First-principles data

Formula  Case  Functional  Remark  Result
Mg replacing Zn, plus added H, near the interface of an amorphous Al2O3 layer on amorphous InGaZn4O7  2.4 angstroms inside the InGaZn4O7 (amorphous) from interface 1  DFT-r2SCAN  one site in one model; not checked against measurements  E_b(H) at E_F = E_V of a-InGaZn4O7 (vs. free H atom, E_b > 0 means bound) 4.35 eV; energy required to remove the H atom to a free atom, with the Fermi level at midgap of amorphous InGaZn4O7 3.69 eV; E_bind of H (isolated-atom reference, positive = stable against loss of the atom), E_F at the amorphous InGaZn4O7 CBM 3.03 eV
hydrogen-decorated oxygen vacancy close to the a-Al2O3/bixbyite-In2O3(001) interface  4.7 Å away from interface 1, within the bixbyite In2O3  DFT-r2SCAN  one site in one model; not checked against measurements  binding energy of H relative to a free H atom (positive if bound), charge state +1 before and after binding 2.96 eV; energy released on binding a free H atom with the Fermi level at the bottom of the conduction band of bixbyite In2O3 2.88 eV
near-interface H-decorated C_Si defect in the polar-face SiO2/4H-SiC stack  distance from interface 1 0.8 Å, within 4H-SiC, (0001) Si-face in contact with SiO2  DFT-r2SCAN  one site in one model; includes a wider rearrangement of the stack; the passivant doesn't stay bonded at the defect; its depth differs with its charge; not checked against measurements  binding energy of H relative to a free H atom (positive if bound), charge state +2 before and after binding 2.12 eV
Si dangling bond (backed by three O) with added H near the interface of SiO2 on Si(001)  3.1 angstroms inside the SiO2 (amorphous) from interface 1  DFT-r2SCAN  one site in one model; a lower structure may be missing; the same calculation in HSE06 missed its lab check  binding energy of H relative to a free H atom (positive if bound), charge state 0 before and after binding 4.29 eV; hydrogen binding energy referenced to the free atom for a Fermi level at the silicon valence band edge (positive when bound) 4.29 eV; E_b vs. free H atom (E_F at Si midgap, positive if bound) 4.29 eV; BE relative to gas-phase atomic H (E_C − E_F = 0 in Si, positive = favorable binding) 4.29 eV
Hf replacing Ga, plus added H, near the interface of an amorphous HfO2 layer on amorphous InGa3Zn2O8  2.8 angstroms inside the InGa3Zn2O8 (amorphous) from interface 1  HISS  one site in one model; includes a wider rearrangement of the stack; not checked against measurements  E_b(H) at E_F = E_V of a-InGa3Zn2O8 (vs. free H atom, E_b > 0 means bound) 6.31 eV; energy required to remove the H atom to a free atom, with the Fermi level at midgap of amorphous InGa3Zn2O8 4.41 eV; E_bind of H (isolated-atom reference, positive = stable against loss of the atom), E_F at the amorphous InGa3Zn2O8 CBM 2.50 eV
oxygen vacancy with incorporated hydrogen near the interface between amorphous SiO2 and the amorphous InGaZnO4 beneath it  5.6 angstroms inside the SiO2 (amorphous) from interface 1  HISS  one site in one model; not checked against measurements  binding energy of H relative to a free H atom (positive if bound), charge state +1 before and after binding 4.34 eV; E_bind of H (isolated-atom reference, positive = stable against loss of the atom), E_F at the amorphous InGaZnO4 CBM 3.92 eV
oxygen vacancy with incorporated hydrogen near the interface between amorphous HfO2 and the amorphous SiO2 beneath it  1.2 angstroms inside the HfO2 (amorphous) from interface 1  DFT-r2SCAN  one site in one model; not checked against measurements  binding energy of H relative to a free H atom (positive if bound), charge state +1 before and after binding 3.70 eV; binding energy of H relative to a free H atom (positive if bound), charge state 0 before and after binding 2.85 eV
N on O's site with added H near the interface of amorphous HfO2 on amorphous InGaZn4O7  6.7 Å into the amorphous InGaZn4O7 from interface 1  DFT-r2SCAN  one site in one model; not checked against measurements  binding energy of H relative to a free H atom (positive if bound), charge state 0 before and after binding 4.35 eV; E_bind of H (isolated-atom reference, positive = stable against loss of the atom), E_F at the amorphous InGaZn4O7 CBM 3.78 eV
C on Si's site with added H near the interface of HfO2/SiO2 on Si0.75Ge0.25(001) strained to Si  3.1 Å from interface 1 into the Si0.75Ge0.25, whose upper (001) face abuts SiO2  DFT-HSE06  one site in one model; not checked against measurements  binding energy of H relative to a free H atom (positive if bound), charge state 0 before and after binding 2.09 eV; binding energy of H in the p-type limit (E_F at the Si0.75Ge0.25 VBM, free-atom reference, positive if bound) 2.09 eV; binding energy with respect to free atomic hydrogen for a mid-gap Fermi level in Si0.75Ge0.25 (positive means favourable) 2.09 eV; hydrogen binding energy referenced to the isolated atom in the n-type limit (Fermi energy at the CBM of Si0.75Ge0.25, positive if favorable) 2.32 eV
oxygen vacancy with incorporated hydrogen near the interface between amorphous Al2O3 and the amorphous InGaZnO4 beneath it  2.5 angstroms inside the InGaZnO4 (amorphous) from interface 2  DFT-r2SCAN  one site in one model; a nearby site is lower; a lower state of another sort isn't counted; a lower structure may be missing; the passivant doesn't stay bonded at the defect; includes a wider rearrangement of the stack; its depth differs with its charge; not checked against measurements  E_b(H) at E_F = E_V of a-InGaZnO4 (vs. free H atom, E_b > 0 means bound) 5.47 eV; energy required to remove the H atom to a free atom, with the Fermi level at midgap of amorphous InGaZnO4 4.71 eV
Si dangling bond (backed by three N) with added H near the interface of SiO2 on Si3N4  6.8 angstroms inside the Si3N4 (amorphous) from interface 1  DFT-r2SCAN  one site in one model; a lower structure may be missing; not checked against measurements  E_b(H) at E_F = E_V of a-Si3N4 (vs. free H atom, E_b > 0 means bound) 0.88 eV; energy required to remove the H atom to a free atom, with the Fermi level at midgap of amorphous Si3N4 2.65 eV; E_bind of H (isolated-atom reference, positive = stable against loss of the atom), E_F at the amorphous Si3N4 CBM 2.93 eV
O vacancy with added H near the interface of La-doped HfO2/SiO2 on Si(001)  0.2 Å into the amorphous HfO2 from interface 2, the first interface of SiO2 with HfO2  DFT-HSE06  one site in one model; includes a wider rearrangement of the stack; a lower structure may be missing; the passivant doesn't stay bonded at the defect; its depth differs with its charge; not checked against measurements  hydrogen binding energy referenced to the free atom for a Fermi level at the silicon valence band edge (positive when bound) 2.40 eV; E_b vs. free H atom (E_F at Si midgap, positive if bound) 1.83 eV
Si_3≡Si• + H near the Al2O3/Si(001) interface  0.6 Å deep in Si, interface 2, bottom Si(001)/Al2O3 interface  DFT-r2SCAN  one site in one model; a lower structure may be missing; the same calculation in HSE06 missed its lab check  binding energy of H relative to a free H atom (positive if bound), charge state 0 before and after binding 3.49 eV; hydrogen binding energy referenced to the free atom for a Fermi level at the silicon valence band edge (positive when bound) 3.49 eV; E_b vs. free H atom (E_F at Si midgap, positive if bound) 3.49 eV; BE relative to gas-phase atomic H (E_C − E_F = 0 in Si, positive = favorable binding) 3.23 eV
a Ga dangling bond (backed by two As and one O) with added H near the interface of Al2O3 on Ga-terminated GaAs(001)  0.7 Å into the GaAs from interface 1, the upper cation-terminated (001) face of GaAs against Al2O3  HISS  one site in one model; a lower structure may be missing; not checked against measurements  binding energy of H relative to a free H atom (positive if bound), charge state 0 before and after binding 3.23 eV; binding energy of H in the p-type limit (E_F at the GaAs VBM, free-atom reference, positive if bound) 1.83 eV; binding energy with respect to free atomic hydrogen for a mid-gap Fermi level in GaAs (positive means favourable) 2.64 eV; hydrogen binding energy referenced to the isolated atom in the n-type limit (Fermi energy at the CBM of GaAs, positive if favorable) 2.87 eV
oxygen vacancy with incorporated hydrogen near the interface between amorphous HfO2 and the amorphous InGaZnO4 beneath it  1.1 angstroms inside the HfO2 (amorphous) from interface 1  DFT-r2SCAN  one site in one model; a nearby site is lower; a lower state of another sort isn't counted; a lower structure may be missing; the passivant doesn't stay bonded at the defect; its depth differs with its charge; not checked against measurements  binding energy of H relative to a free H atom (positive if bound), charge state +2 before and after binding 2.46 eV
O dangling bond (backed by one Si) with added H near the interface of SiO2 on Si0.75Ge0.25(001) strained to Si  5.4 angstroms inside the SiO2 (amorphous) from interface 1  DFT-HSE06  one site in one model; a lower structure may be missing; this method missed its lab check  binding energy of H in the p-type limit (E_F at the Si0.75Ge0.25 VBM, free-atom reference, positive if bound) 5.02 eV; binding energy with respect to free atomic hydrogen for a mid-gap Fermi level in Si0.75Ge0.25 (positive means favourable) 4.57 eV; hydrogen binding energy referenced to the isolated atom in the n-type limit (Fermi energy at the CBM of Si0.75Ge0.25, positive if favorable) 4.11 eV
oxygen vacancy with incorporated hydrogen near the interface between amorphous Al2O3 and the amorphous In3GaZn2O8 beneath it  2.6 angstroms inside the In3GaZn2O8 (amorphous) from interface 1  DFT-HSE06  one site in one model; the passivant doesn't stay bonded at the defect; includes a wider rearrangement of the stack; its depth differs with its charge; not checked against measurements  E_bind of H (isolated-atom reference, positive = stable against loss of the atom), E_F at the amorphous In3GaZn2O8 CBM 3.21 eV
Al replacing In, plus added H, near the interface of an amorphous HfO2 layer on amorphous In3GaZn2O8  3.3 angstroms inside the In3GaZn2O8 (amorphous) from interface 1  DFT-r2SCAN  one site in one model; not checked against measurements  binding energy of H relative to a free H atom (positive if bound), charge state +1 before and after binding 4.65 eV; E_b(H) at E_F = E_V of a-In3GaZn2O8 (vs. free H atom, E_b > 0 means bound) 4.04 eV; energy required to remove the H atom to a free atom, with the Fermi level at midgap of amorphous In3GaZn2O8 3.45 eV; E_bind of H (isolated-atom reference, positive = stable against loss of the atom), E_F at the amorphous In3GaZn2O8 CBM 2.86 eV
Si DB (back bonds: 2 Si, 1 O) + H near the HfO2/Si(001) interface  in the silicon, 0.5 Å away from interface 1 with HfO2, top (001) face  DFT-HSE06  one site in one model; a lower structure may be missing; this method missed its lab check  binding energy of H relative to a free H atom (positive if bound), charge state 0 before and after binding 3.60 eV; hydrogen binding energy referenced to the free atom for a Fermi level at the silicon valence band edge (positive when bound) 3.30 eV; E_b vs. free H atom (E_F at Si midgap, positive if bound) 3.60 eV; BE relative to gas-phase atomic H (E_C − E_F = 0 in Si, positive = favorable binding) 3.50 eV
Ge replacing Ga, plus added H, near the interface of an amorphous Al2O3 layer on amorphous InGa3Zn2O8  2.1 angstroms inside the InGa3Zn2O8 (amorphous) from interface 1  HISS  one site in one model; includes a wider rearrangement of the stack; not checked against measurements  binding energy of H relative to a free H atom (positive if bound), charge state +1 before and after binding 1.58 eV; E_b(H) at E_F = E_V of a-InGa3Zn2O8 (vs. free H atom, E_b > 0 means bound) 6.06 eV; energy required to remove the H atom to a free atom, with the Fermi level at midgap of amorphous InGa3Zn2O8 4.16 eV; E_bind of H (isolated-atom reference, positive = stable against loss of the atom), E_F at the amorphous InGa3Zn2O8 CBM 2.70 eV
Ga dangling bond (backed by two Sb and one O) with added H near the interface of Al2O3 on Ga-terminated GaSb(001)  d = 0.0 Å into GaSb, measured from interface 1 (Al2O3 on the upper, cation-terminated (001) face of GaSb)  DFT-HSE06  one site in one model; a lower structure may be missing; not checked against measurements  binding energy of H relative to a free H atom (positive if bound), charge state 0 before and after binding 2.90 eV; binding energy of H in the p-type limit (E_F at the GaSb VBM, free-atom reference, positive if bound) 2.45 eV; binding energy with respect to free atomic hydrogen for a mid-gap Fermi level in GaSb (positive means favourable) 2.73 eV; hydrogen binding energy referenced to the isolated atom in the n-type limit (Fermi energy at the CBM of GaSb, positive if favorable) 2.63 eV
an N dangling bond (backed by three Ga) with added H near the interface of SiO2 on the polar faces of GaN  1.0 Å into the GaN from interface 2, the N face, (000-1), of GaN against SiO2  DFT-r2SCAN  one site in one model; a lower structure may be missing; not checked against measurements  binding energy of H relative to a free H atom (positive if bound), charge state 0 before and after binding 4.85 eV; binding energy of H in the p-type limit (E_F at the GaN VBM, free-atom reference, positive if bound) 4.85 eV; binding energy with respect to free atomic hydrogen for a mid-gap Fermi level in GaN (positive means favourable) 4.83 eV; hydrogen binding energy referenced to the isolated atom in the n-type limit (Fermi energy at the CBM of GaN, positive if favorable) 3.65 eV
N dangling bond (backed by two Ga and one Al) with added H near the interface of SiO2 on the polar faces of Al0.25Ga0.75N  1.1 Å into the Al0.25Ga0.75N from its (000-1) nitrogen-face interface with SiO2 (interface 2)  DFT-HSE06  one site in one model; a lower structure may be missing; not checked against measurements  binding energy of H relative to a free H atom (positive if bound), charge state 0 before and after binding 4.96 eV; binding energy of H in the p-type limit (E_F at the Al0.25Ga0.75N VBM, free-atom reference, positive if bound) 4.96 eV; binding energy with respect to free atomic hydrogen for a mid-gap Fermi level in Al0.25Ga0.75N (positive means favourable) 4.85 eV; hydrogen binding energy referenced to the isolated atom in the n-type limit (Fermi energy at the CBM of Al0.25Ga0.75N, positive if favorable) 2.99 eV
Sn replacing In, plus added H, near the interface of an amorphous HfO2 layer on amorphous In2O3  3.0 angstroms inside the In2O3 (amorphous) from interface 1  DFT-HSE06  one site in one model; includes a wider rearrangement of the stack; not checked against measurements  binding energy of H relative to a free H atom (positive if bound), charge state +3 before and after binding 3.47 eV; binding energy of H relative to a free H atom (positive if bound), charge state +2 before and after binding 5.28 eV; E_b(H) at E_F = E_V of a-In2O3 (vs. free H atom, E_b > 0 means bound) 5.54 eV; energy required to remove the H atom to a free atom, with the Fermi level at midgap of amorphous In2O3 4.53 eV